Simulation summary

formula  symmetry  system  functional  remark  segregation energy at the site closest to the fault plane (negative = bound) [eV]  minimum segregation energy among sites near the fault, negative if attractive [eV]
ruthenium (Ru)  P63/mmc  Os substituting for Ru at the unstable stacking fault for 1/3[1-100] slip on (0001)  RPBE on r2SCAN geometries  not checked against measurements  0.066  -0.014